First-principles data

HSE06 hybrid DFT predicts that tetragonal NiCr₂PaO₈ (I-4m2, no. 119) has a theoretical electronic band gap of 1.89 eV.